* LuHf2TaO8 [Fmm2]: r2SCAN formation enthalpy -3.62 eV atom⁻¹
* PbCo(SeO3)2 [P21]: r2SCAN+U formation enthalpy -1.12 eV atom⁻¹
* L21 Ti2CoGa: r2SCAN formation enthalpy -0.45 eV atom⁻¹
* CaAuBi [R3m]: r2SCAN formation enthalpy -0.77 eV atom⁻¹